Relaxed structures from a DFT study of C on O's site next to Zn on Al's site in Al2O3 (R-3c)

They can include metastable forms and reference structures, such as a clean host or a free molecule. Learned potentials proposed many of the starting structures, and made any amorphous part.

A periodic cell (Al75CO113Zn, charge +2, net moment 1 μB), relaxed in HSE06:
190
Lattice="4.7529 10.9763 -4.3267 7.1293 -9.6043 -4.3267 -11.8822 -1.372 -4.3267" pbc="T T T"
O -0.732 -1.501 -11.882
O 1.639 0.119 -11.912
O -0.916 1.366 -11.906
Al -0.003 -0.007 -11.059
Al 0.012 -2.737 -10.558
Al -2.376 1.369 -10.574
Al 2.382 1.366 -10.588
O -3.821 -4.138 -9.757
O -1.611 -5.332 -9.709
O 0.928 -4.105 -9.717
O -1.645 -2.852 -9.734
O 3.11 -2.854 -9.723
O -4.01 -1.271 -9.745
O 5.491 -1.283 -9.738
O 0.74 -1.249 -9.721
O -1.446 0.004 -9.735
O 3.3 0 -9.741
O -4.013 1.255 -9.731
O 0.736 1.258 -9.747
O 5.483 1.252 -9.75
O -1.64 2.865 -9.74
O 3.096 2.853 -9.737
O -3.825 4.117 -9.731
O 0.923 4.118 -9.743
O -1.645 5.381 -9.732
Al 0.015 2.736 -8.977
Al -4.762 -5.488 -8.903
Al 0.033 -5.472 -8.86
Al -2.371 -1.368 -8.897
Al 2.387 -1.361 -8.883
Al 7.129 -1.394 -8.888
Al -4.73 2.732 -8.891
Al 4.763 2.744 -8.915
Al -2.391 6.876 -8.909
Al -4.757 -8.24 -8.406
Al -2.366 -4.103 -8.395
Al 2.37 -4.095 -8.397
Al -4.752 -0.012 -8.416
Al 0.005 -0.006 -8.414
Al 4.773 -0.007 -8.429
Al 9.504 -0.014 -8.404
Al -2.39 4.129 -8.429
Al 2.384 4.101 -8.412
Al -4.767 8.228 -8.407
O -0.932 -9.597 -7.585
O -3.107 -8.34 -7.592
O -5.473 -6.75 -7.587
O -0.732 -6.751 -7.581
O -3.294 -5.499 -7.595
O 1.456 -5.478 -7.562
O -5.476 -4.234 -7.579
O -0.723 -4.223 -7.554
O 4.017 -4.211 -7.574
O -3.097 -2.639 -7.57
O 1.644 -2.603 -7.56
O 6.397 -2.638 -7.564
O -5.636 -1.399 -7.582
O -0.923 -1.366 -7.57
O 3.828 -1.359 -7.584
O 8.583 -1.409 -7.589
O -3.108 -0.122 -7.572
O 6.415 -0.126 -7.578
O -5.45 1.495 -7.565
O -0.762 1.483 -7.594
O 4.075 1.492 -7.61
O 8.782 1.473 -7.568
O 6.232 2.746 -7.576
O -3.285 2.753 -7.572
O -5.467 4.007 -7.555
O -0.709 4.049 -7.565
O 4.047 4.017 -7.598
O 8.782 4.001 -7.567
O -7.853 5.576 -7.564
O -3.093 5.606 -7.559
O -5.675 6.854 -7.553
O -0.952 6.916 -7.594
O -3.12 8.127 -7.575
O 1.627 -0.051 -7.521
O 1.433 2.727 -7.544
O 1.625 5.543 -7.519
Al 4.774 5.492 -6.751
Al -0.062 5.61 -6.829
Al -7.13 -6.857 -6.743
Al -2.375 -6.861 -6.734
Al 2.367 -6.86 -6.722
Al -4.745 -2.752 -6.746
Al -0.004 -2.731 -6.721
Al 4.732 -2.724 -6.721
Al 9.52 -2.728 -6.723
Al -7.071 1.37 -6.701
Al -2.422 1.351 -6.73
Al 2.5 1.397 -6.737
Al 7.143 1.359 -6.733
Al -4.748 5.495 -6.714
Al -2.381 9.606 -6.744
Al -0.138 2.735 -6.426
Al -4.755 -5.484 -6.264
Al -7.106 -1.374 -6.251
Al -2.379 -1.378 -6.252
Al 4.823 2.756 -6.279
Al 2.386 6.855 -6.26
Al 2.373 -9.61 -6.246
Al -0.003 -5.478 -6.233
Al 4.712 -5.46 -6.236
Al 7.128 -1.373 -6.242
Al 2.361 -1.347 -6.235
Al -4.746 2.757 -6.244
Al -2.399 6.869 -6.247
Al 7.136 6.858 -6.249
Al -9.454 2.847 -6.126
O 7.866 -5.63 -5.478
O 3.107 0.13 -5.458
O -8.635 1.365 -5.476
O 3.169 2.689 -5.508
O 3.102 -8.124 -5.406
O 0.921 -6.857 -5.414
O 5.643 -6.851 -5.389
O -1.661 -5.602 -5.405
O 3.091 -5.593 -5.401
O -8.784 -4.003 -5.408
O -4.026 -4.017 -5.405
O 0.724 -3.993 -5.399
O 5.473 -3.998 -5.406
O -6.207 -2.745 -5.421
O -1.462 -2.745 -5.406
O 3.288 -2.732 -5.407
O -8.788 -1.476 -5.431
O -4.024 -1.488 -5.404
O 0.705 -1.453 -5.392
O 5.479 -1.482 -5.413
O -6.4 0.121 -5.374
O -1.66 0.113 -5.404
O -3.846 1.368 -5.404
O 5.698 1.37 -5.423
O -6.411 2.638 -5.406
O -1.684 2.646 -5.428
O -4.03 4.238 -5.403
O 5.496 4.239 -5.396
O -1.387 5.443 -5.422
O 3.336 5.517 -5.422
O 0.743 6.621 -5.39
O 5.491 6.751 -5.402
O 3.092 8.32 -5.394
O 0.909 9.572 -5.411
O 0.703 1.595 -5.193
O 0.799 3.807 -5.074
Al 4.736 -8.248 -4.554
Al -2.378 -4.114 -4.58
Al 2.375 -4.105 -4.561
Al -9.515 -0.007 -4.578
Al -4.762 -0.008 -4.555
Al 4.754 0.011 -4.584
Al -2.4 4.115 -4.563
Al 2.608 4.14 -4.618
Al 4.745 8.223 -4.55
Al -0.083 -0.07 -4.462
C 0.899 2.641 -4.273
Al 2.385 -6.857 -4.086
Al -0.007 -2.766 -4.079
Al -4.757 -2.717 -4.115
Al 4.748 -2.73 -4.083
Al -7.113 1.37 -4.064
Al -2.433 1.361 -4.084
Al 4.819 5.518 -4.087
Al -0.019 5.49 -4.005
Zn 2.477 1.32 -3.816
O -0.939 -4.135 -3.251
O -5.492 -1.263 -3.25
O 4.008 -1.244 -3.257
O 1.659 -5.377 -3.243
O 3.835 -4.109 -3.243
O -3.132 -2.896 -3.231
O 1.639 -2.869 -3.237
O -0.783 -1.321 -3.222
O 1.336 -0.09 -3.196
O -3.324 -0.022 -3.239
O -0.851 1.186 -3.177
O -5.479 1.265 -3.235
O 4.216 1.261 -3.206
O -3.121 2.862 -3.244
O -0.971 4.132 -3.214
O 3.809 4.07 -3.236
O 1.678 5.261 -3.238
Al -2.412 -1.397 -2.389
Al 2.364 -1.39 -2.395
Al -0.163 2.692 -2.374
Al -0.03 -0.051 -1.873
O -1.669 -0.139 -1.052
O 0.72 1.495 -1.138
O 0.909 -1.392 -1.044

A periodic cell (Al75CO113Zn, charge +1), relaxed in HSE06:
190
Lattice="4.7529 10.9763 -4.3267 7.1293 -9.6043 -4.3267 -11.8822 -1.372 -4.3267" pbc="T T T"
O -0.732 -1.499 -11.88
O 1.637 0.119 -11.91
O -0.916 1.372 -11.91
Al -0.005 -0.001 -11.057
Al 0.008 -2.735 -10.561
Al -2.369 1.376 -10.576
Al 2.376 1.368 -10.592
O 5.485 1.252 -9.757
O -1.615 -5.34 -9.707
O -3.823 -4.13 -9.745
O 0.922 -4.105 -9.719
O -1.645 -2.852 -9.733
O 3.101 -2.849 -9.729
O -4.003 -1.272 -9.746
O 5.488 -1.279 -9.74
O 0.737 -1.247 -9.722
O -1.445 0.01 -9.732
O 3.298 0 -9.748
O -4.006 1.258 -9.732
O 0.734 1.264 -9.74
O -1.635 2.865 -9.729
O 3.095 2.854 -9.745
O -3.821 4.12 -9.731
O 0.921 4.117 -9.737
O -1.641 5.38 -9.729
Al -4.762 -5.491 -8.906
Al 0.026 -5.475 -8.863
Al -2.366 -1.366 -8.894
Al 2.385 -1.355 -8.881
Al 7.128 -1.402 -8.888
Al -4.729 2.736 -8.892
Al 0.02 2.74 -8.935
Al 4.76 2.741 -8.924
Al -2.391 6.875 -8.908
Al -4.756 -8.237 -8.447
Al -2.368 -4.104 -8.397
Al 2.359 -4.089 -8.4
Al -4.749 -0.012 -8.417
Al 0.01 0.004 -8.405
Al 4.772 -0.006 -8.43
Al 9.504 -0.015 -8.405
Al -2.381 4.126 -8.421
Al 2.388 4.101 -8.408
Al -4.769 8.23 -8.412
O -0.934 -9.597 -7.588
O -3.111 -8.339 -7.597
O -5.474 -6.752 -7.59
O -0.734 -6.752 -7.581
O -3.295 -5.497 -7.588
O 1.449 -5.477 -7.564
O -5.476 -4.234 -7.576
O -0.724 -4.221 -7.554
O 3.989 -4.199 -7.57
O -3.092 -2.636 -7.567
O 1.638 -2.599 -7.561
O 6.401 -2.641 -7.567
O -5.628 -1.401 -7.582
O -0.921 -1.363 -7.57
O 3.829 -1.361 -7.589
O 8.585 -1.406 -7.585
O -3.103 -0.117 -7.572
O 6.417 -0.127 -7.581
O -5.446 1.495 -7.567
O -0.744 1.49 -7.569
O 4.076 1.486 -7.627
O 8.786 1.474 -7.568
O 6.244 2.742 -7.585
O -3.284 2.754 -7.568
O -5.472 4.007 -7.561
O 4.064 4.025 -7.626
O 8.786 4.005 -7.568
O -7.853 5.579 -7.564
O -3.097 5.606 -7.563
O -5.676 6.855 -7.556
O -0.95 6.91 -7.594
O -3.121 8.126 -7.577
O 1.634 -0.05 -7.522
O 1.44 2.737 -7.539
O -0.707 4.04 -7.544
O 1.626 5.548 -7.522
Al -0.062 5.6 -6.814
Al -7.125 -6.855 -6.74
Al -2.38 -6.864 -6.734
Al 2.362 -6.861 -6.726
Al -4.742 -2.753 -6.744
Al -0.004 -2.726 -6.717
Al 4.733 -2.725 -6.726
Al 9.517 -2.736 -6.725
Al -7.07 1.373 -6.706
Al -2.407 1.357 -6.723
Al 2.498 1.405 -6.705
Al 7.152 1.355 -6.733
Al -4.753 5.493 -6.718
Al 4.772 5.486 -6.748
Al -2.384 9.606 -6.745
Al -4.752 -5.488 -6.264
Al -7.104 -1.376 -6.255
Al -0.106 2.741 -6.347
Al 4.845 2.753 -6.302
Al 2.376 -9.614 -6.248
Al -0.006 -5.476 -6.235
Al 4.71 -5.456 -6.236
Al -2.376 -1.373 -6.248
Al 7.129 -1.375 -6.243
Al 2.362 -1.338 -6.231
Al -4.745 2.756 -6.246
Al 2.388 6.836 -6.247
Al -2.402 6.868 -6.246
Al 7.134 6.86 -6.248
Al -9.469 2.841 -6.149
O 3.223 2.689 -5.572
O 7.859 -5.619 -5.471
O 3.118 0.124 -5.456
O -8.632 1.368 -5.477
O 3.104 -8.125 -5.408
O 0.923 -6.858 -5.422
O 5.643 -6.854 -5.409
O -1.662 -5.599 -5.408
O 3.088 -5.591 -5.399
O -8.785 -4.003 -5.408
O -4.024 -4.016 -5.405
O 0.723 -3.99 -5.399
O 5.465 -3.991 -5.399
O -6.207 -2.746 -5.42
O -1.462 -2.744 -5.404
O 3.286 -2.728 -5.405
O -8.785 -1.476 -5.428
O -4.023 -1.489 -5.403
O 5.48 -1.479 -5.414
O 0.706 -1.447 -5.391
O -6.4 0.12 -5.375
O -1.66 0.113 -5.407
O -3.85 1.365 -5.404
O 5.711 1.367 -5.428
O -6.408 2.637 -5.405
O -1.692 2.647 -5.41
O -4.036 4.24 -5.406
O 5.511 4.237 -5.41
O -1.41 5.461 -5.428
O 3.326 5.482 -5.412
O 0.738 6.634 -5.393
O 5.486 6.748 -5.404
O 3.091 8.312 -5.392
O 0.909 9.569 -5.411
O 0.748 1.604 -5.171
O 0.775 3.899 -5.065
Al 4.743 -8.245 -4.562
Al -2.378 -4.115 -4.572
Al 2.373 -4.1 -4.559
Al -9.523 -0.003 -4.585
Al -4.765 -0.01 -4.556
Al 4.745 0.017 -4.588
Al 2.587 4.048 -4.617
Al -2.406 4.127 -4.556
Al 4.745 8.22 -4.552
Al -0.058 -0.024 -4.469
Al 2.388 -6.854 -4.09
Al -0.008 -2.754 -4.077
Al -4.756 -2.722 -4.112
Al 4.749 -2.728 -4.085
Al -7.119 1.369 -4.069
Al -2.438 1.358 -4.083
C 0.974 2.713 -4.133
Al 4.796 5.502 -4.091
Al -0.004 5.469 -4.016
Zn 2.477 1.412 -3.788
O -5.496 -1.267 -3.253
O 4.014 -1.246 -3.252
O 1.66 -5.375 -3.244
O -0.937 -4.136 -3.246
O 3.835 -4.107 -3.24
O -3.13 -2.896 -3.231
O 1.64 -2.865 -3.236
O -0.776 -1.321 -3.223
O 1.35 -0.072 -3.192
O -3.333 -0.029 -3.241
O -0.886 1.152 -3.168
O -5.484 1.263 -3.237
O 4.227 1.256 -3.209
O -3.136 2.862 -3.246
O 3.829 4.076 -3.239
O -1.025 4.177 -3.206
O 1.678 5.288 -3.212
Al -0.174 2.698 -2.468
Al -2.405 -1.4 -2.392
Al 2.363 -1.377 -2.402
Al -0.031 -0.042 -1.882
O 0.717 1.496 -1.138
O 0.908 -1.391 -1.045
O -1.67 -0.148 -1.048

A periodic cell (Al75CO113Zn, charge -1, net moment 2 μB), relaxed in HSE06:
190
Lattice="4.7529 10.9763 -4.3267 7.1293 -9.6043 -4.3267 -11.8822 -1.372 -4.3267" pbc="T T T"
O -0.725 -1.483 -11.902
O 1.646 0.109 -11.894
O -0.93 1.366 -11.897
Al 0 -0.001 -11.053
Al 0 -2.746 -10.581
Al -2.38 1.363 -10.581
Al 2.37 1.384 -10.572
O 0.945 -4.109 -9.771
O -1.658 -2.848 -9.764
O -1.637 -5.38 -9.744
O -3.835 -4.121 -9.734
O 3.111 -2.846 -9.738
O -4.026 -1.266 -9.736
O 0.727 -1.264 -9.736
O 5.479 -1.262 -9.732
O -1.459 -0.006 -9.735
O 3.294 0.001 -9.736
O 5.478 1.247 -9.736
O -4.022 1.252 -9.741
O 0.715 1.251 -9.725
O -1.668 2.849 -9.733
O 3.061 2.836 -9.674
O -3.84 4.115 -9.745
O 0.833 4.103 -9.718
O -1.673 5.38 -9.731
Al -4.762 -5.486 -8.884
Al 0.074 -5.489 -8.889
Al -2.373 -1.386 -8.895
Al 2.376 -1.369 -8.892
Al 7.127 -1.367 -8.888
Al -4.754 2.738 -8.91
Al -0.028 2.728 -8.882
Al 4.738 2.73 -8.896
Al -2.388 6.867 -8.889
Al -4.763 -8.233 -8.406
Al -2.37 -4.137 -8.413
Al 2.4 -4.108 -8.429
Al -4.746 -0.01 -8.421
Al -0.002 -0.009 -8.411
Al 4.752 -0.002 -8.414
Al 9.506 -0.004 -8.412
Al -2.385 4.119 -8.415
Al 2.347 4.131 -8.364
Al -4.755 8.241 -8.412
O 1.541 -5.503 -7.675
O -0.726 -4.176 -7.66
O -0.918 -9.611 -7.586
C -0.835 -6.81 -7.585
O -5.508 -6.748 -7.574
O -3.365 -5.458 -7.553
O -5.511 -4.215 -7.563
O 4.04 -4.221 -7.578
O -3.109 -2.638 -7.577
O 1.66 -2.625 -7.58
O 6.4 -2.631 -7.563
O -5.673 -1.375 -7.575
O -0.919 -1.377 -7.571
O 3.834 -1.368 -7.57
O 8.583 -1.374 -7.572
O -3.101 -0.118 -7.575
O 1.649 -0.105 -7.575
O 6.401 -0.116 -7.572
O -5.468 1.475 -7.604
O -0.732 1.477 -7.569
O 4.025 1.477 -7.564
O 8.779 1.473 -7.569
O -3.292 2.736 -7.583
O 6.21 2.727 -7.551
O -5.468 4.008 -7.6
O -0.749 4.002 -7.555
O 4.023 4.005 -7.564
O 8.771 3.997 -7.575
O -7.854 5.6 -7.58
O -3.108 5.607 -7.58
O -5.672 6.865 -7.582
O -0.934 6.863 -7.563
O -3.108 8.125 -7.569
O -3.149 -8.365 -7.545
O 1.436 2.747 -7.549
O 1.611 5.605 -7.506
Al -7.114 1.384 -6.767
Al -7.147 -6.868 -6.734
Al 2.346 -6.843 -6.748
Al 0.007 -2.779 -6.737
Al -4.755 -2.741 -6.73
Al 4.752 -2.741 -6.726
Al 9.512 -2.745 -6.727
Al -2.374 1.362 -6.729
Al 2.374 1.373 -6.727
Al 7.129 1.364 -6.73
Al -4.753 5.489 -6.743
Al -0.024 5.489 -6.707
Al 4.75 5.493 -6.738
Al -2.38 9.611 -6.73
Al -2.49 -6.832 -6.64
Al 2.382 -9.597 -6.251
Al 4.746 -5.493 -6.251
Al -7.133 -1.371 -6.256
Al -2.365 -1.382 -6.255
Al -4.726 2.748 -6.275
Al 4.758 2.742 -6.254
Al 7.123 6.868 -6.257
Al -4.794 -5.47 -6.241
Al 2.366 -1.371 -6.248
Al 7.132 -1.378 -6.247
Al -9.494 2.744 -6.237
Al -0.002 2.747 -6.24
Al -2.379 6.866 -6.248
Al 2.365 6.854 -6.235
Zn -0.07 -5.493 -6.085
O -6.363 2.621 -5.493
O -3.989 4.236 -5.451
O 3.141 -8.141 -5.416
O 0.994 -6.976 -5.383
O 5.677 -6.86 -5.406
O 3.101 -5.598 -5.414
O 7.861 -5.599 -5.398
O -8.781 -3.999 -5.405
O -4.065 -3.989 -5.39
O 5.477 -4.005 -5.407
O 0.774 -3.887 -5.375
O -6.223 -2.735 -5.403
O -1.464 -2.749 -5.406
O 3.306 -2.733 -5.406
O -8.78 -1.478 -5.408
O -4.02 -1.487 -5.413
O 5.482 -1.481 -5.408
O 0.724 -1.444 -5.412
O -6.375 0.099 -5.43
O -1.647 0.11 -5.41
O 3.102 0.114 -5.408
O -8.577 1.346 -5.45
O -3.818 1.37 -5.421
O 0.921 1.379 -5.402
O 5.674 1.365 -5.409
O -1.644 2.629 -5.404
O 3.105 2.634 -5.409
O 0.719 4.227 -5.389
O 5.48 4.229 -5.415
O -1.457 5.493 -5.402
O 3.296 5.489 -5.404
O 0.719 6.755 -5.386
O 5.478 6.751 -5.413
O 3.101 8.342 -5.406
O 0.922 9.604 -5.408
O -1.844 -5.6 -5.298
Al 4.757 -8.239 -4.57
Al 2.38 -4.113 -4.57
Al -9.503 0.015 -4.555
Al -4.723 -0.008 -4.572
Al 0 0.007 -4.566
Al 4.752 0.001 -4.571
Al -2.374 4.113 -4.566
Al 2.375 4.118 -4.56
Al 4.755 8.235 -4.569
Al -2.414 -4.091 -4.537
Al -7.061 1.336 -4.165
Al 2.372 -6.884 -4.099
Al -4.771 -2.742 -4.084
Al 0.011 -2.735 -4.091
Al 4.743 -2.739 -4.087
Al -2.372 1.375 -4.083
Al 2.377 1.375 -4.085
Al 0.001 5.491 -4.072
Al 4.757 5.491 -4.095
O 1.643 -5.377 -3.256
O -3.28 -0.012 -3.254
O -5.441 1.238 -3.27
O 4.032 1.261 -3.256
O 3.833 4.119 -3.263
O -0.93 -4.108 -3.236
O 3.825 -4.115 -3.247
O -3.119 -2.851 -3.236
O 1.655 -2.841 -3.221
O -5.479 -1.263 -3.245
O -0.724 -1.258 -3.242
O 4.02 -1.253 -3.245
O 1.458 0.009 -3.238
O -0.724 1.263 -3.242
O -3.095 2.855 -3.246
O 1.649 2.858 -3.244
O -0.917 4.117 -3.238
O 1.65 5.377 -3.24
Al -2.371 -1.374 -2.401
Al 2.375 -1.364 -2.396
Al 0.005 2.748 -2.395
Al 0.003 0.004 -1.923
O 0.919 -1.365 -1.078
O -1.641 -0.118 -1.08
O 0.727 1.485 -1.079

A periodic cell (Al75CO113Zn, charge +2, net moment 1 μB), relaxed in DD-r2SCAN (32.2% exact exchange):
190
Lattice="4.7188 10.8976 -4.2966 7.0782 -9.5354 -4.2966 -11.797 -1.3622 -4.2966" pbc="T T T"
O -0.728 -1.49 -11.801
O 1.626 0.117 -11.83
O -0.91 1.356 -11.823
Al -0.004 -0.007 -10.982
Al 0.01 -2.718 -10.487
Al -2.36 1.359 -10.502
Al 2.364 1.356 -10.516
O -3.795 -4.109 -9.69
O 0.92 -4.076 -9.651
O -1.634 -2.83 -9.668
O 3.087 -2.833 -9.657
O -3.981 -1.263 -9.679
O 5.451 -1.273 -9.671
O 0.734 -1.241 -9.655
O -1.438 0.004 -9.668
O 3.275 0 -9.673
O -3.984 1.247 -9.664
O 5.443 1.244 -9.682
O 0.73 1.25 -9.68
O -1.629 2.843 -9.673
O 3.074 2.832 -9.67
O -3.8 4.088 -9.664
O 0.915 4.088 -9.676
O -1.634 5.343 -9.665
O -1.6 -5.294 -9.643
Al 0.014 2.717 -8.913
Al 4.728 2.724 -8.851
Al -4.728 -5.449 -8.841
Al 0.031 -5.433 -8.799
Al -2.355 -1.359 -8.835
Al 2.369 -1.351 -8.822
Al 7.077 -1.384 -8.827
Al -4.697 2.713 -8.829
Al -2.375 6.827 -8.847
Al -4.718 -0.011 -8.359
Al 0.003 -0.005 -8.357
Al 4.737 -0.006 -8.371
Al -2.373 4.099 -8.371
Al 2.367 4.072 -8.356
Al -4.733 8.169 -8.351
Al -4.724 -8.181 -8.346
Al -2.35 -4.074 -8.339
Al 2.352 -4.066 -8.341
Al 9.435 -0.013 -8.347
O 4.042 1.481 -7.555
O -0.925 -9.528 -7.533
O -3.086 -8.279 -7.54
O -5.435 -6.703 -7.535
O -0.728 -6.703 -7.529
O -3.271 -5.46 -7.543
O 1.445 -5.439 -7.51
O -5.438 -4.203 -7.527
O -0.719 -4.192 -7.502
O 3.988 -4.18 -7.522
O -3.075 -2.62 -7.518
O 1.631 -2.585 -7.509
O 6.35 -2.62 -7.513
O -5.594 -1.389 -7.531
O -0.916 -1.357 -7.518
O 8.522 -1.399 -7.537
O 3.8 -1.35 -7.532
O -3.087 -0.12 -7.52
O 1.614 -0.051 -7.47
O 6.367 -0.124 -7.526
O -5.412 1.484 -7.513
O -0.756 1.472 -7.541
O 8.717 1.462 -7.516
O -3.261 2.733 -7.52
O 1.422 2.708 -7.493
O 6.186 2.727 -7.523
O -5.43 3.979 -7.504
O -0.705 4.019 -7.514
O 4.015 3.988 -7.543
O 8.718 3.973 -7.515
O -7.798 5.535 -7.513
O 1.613 5.504 -7.468
O -3.072 5.565 -7.508
O -5.635 6.805 -7.502
O -0.944 6.865 -7.541
O -3.098 8.069 -7.523
Al -0.062 5.567 -6.78
Al -7.079 -6.808 -6.695
Al -2.358 -6.812 -6.687
Al 2.349 -6.811 -6.675
Al -4.711 -2.732 -6.698
Al -0.004 -2.711 -6.675
Al 4.698 -2.705 -6.675
Al 9.451 -2.709 -6.677
Al -2.404 1.341 -6.683
Al 7.09 1.35 -6.686
Al -7.022 1.359 -6.657
Al 2.476 1.387 -6.689
Al -4.715 5.456 -6.668
Al 4.739 5.453 -6.704
Al -2.365 9.537 -6.696
Al -0.136 2.716 -6.381
Al 2.355 -9.541 -6.204
Al -4.722 -5.445 -6.222
Al -0.004 -5.438 -6.192
Al 4.676 -5.421 -6.194
Al -7.056 -1.363 -6.209
Al -2.363 -1.367 -6.21
Al 7.077 -1.363 -6.201
Al 2.344 -1.339 -6.194
Al -4.713 2.737 -6.202
Al 4.784 2.735 -6.235
Al -2.383 6.819 -6.205
Al 2.368 6.808 -6.218
Al 7.084 6.809 -6.207
Al -9.385 2.826 -6.086
O 3.142 2.669 -5.463
O 3.079 -8.067 -5.369
O 0.912 -6.807 -5.376
O 5.6 -6.802 -5.351
O -1.649 -5.561 -5.368
O 3.068 -5.552 -5.364
O 7.809 -5.589 -5.441
O -8.721 -3.975 -5.371
O -3.997 -3.988 -5.368
O 0.719 -3.964 -5.362
O 5.433 -3.97 -5.37
O -6.164 -2.725 -5.384
O -1.453 -2.724 -5.369
O 3.264 -2.713 -5.371
O -8.725 -1.465 -5.394
O -3.995 -1.477 -5.367
O 5.441 -1.472 -5.376
O 0.701 -1.442 -5.356
O -1.647 0.112 -5.368
O 3.088 0.125 -5.422
O -8.574 1.355 -5.438
O -3.819 1.359 -5.367
O 5.656 1.36 -5.386
O -6.366 2.62 -5.37
O -1.669 2.627 -5.389
O -4.001 4.206 -5.366
O 5.455 4.207 -5.358
O -1.381 5.405 -5.386
O 3.311 5.479 -5.385
O 0.737 6.576 -5.353
O 5.452 6.704 -5.365
O 3.069 8.261 -5.358
O 0.901 9.504 -5.374
O -6.354 0.119 -5.338
O 0.71 1.583 -5.163
O 0.787 3.794 -5.053
Al 4.725 0.009 -4.551
Al 2.583 4.116 -4.587
Al 4.7 -8.188 -4.522
Al -2.362 -4.084 -4.548
Al 2.356 -4.075 -4.529
Al -9.448 -0.007 -4.546
Al -4.728 -0.007 -4.524
Al -2.384 4.086 -4.53
Al 4.711 8.164 -4.519
Al -0.081 -0.066 -4.434
C 0.892 2.635 -4.248
Al 2.366 -6.808 -4.058
Al -4.724 -2.698 -4.087
Al -0.008 -2.745 -4.052
Al 4.713 -2.712 -4.056
Al -2.415 1.352 -4.057
Al 4.783 5.477 -4.06
Al -7.064 1.36 -4.039
Al -0.021 5.451 -3.981
Zn 2.464 1.295 -3.813
O 1.645 -5.339 -3.221
O -0.932 -4.105 -3.23
O 3.807 -4.08 -3.221
O -3.11 -2.873 -3.209
O 1.626 -2.847 -3.215
O -5.453 -1.254 -3.228
O -0.778 -1.31 -3.202
O 3.979 -1.236 -3.235
O 1.327 -0.089 -3.176
O -3.299 -0.02 -3.218
O -0.842 1.183 -3.158
O -5.442 1.257 -3.214
O 4.184 1.252 -3.185
O -3.1 2.841 -3.222
O 3.778 4.04 -3.216
O -0.963 4.101 -3.192
O 1.663 5.224 -3.217
Al -2.395 -1.385 -2.373
Al 2.346 -1.38 -2.378
Al -0.164 2.675 -2.351
Al -0.03 -0.05 -1.864
O 0.714 1.485 -1.13
O 0.901 -1.382 -1.039
O -1.657 -0.136 -1.046
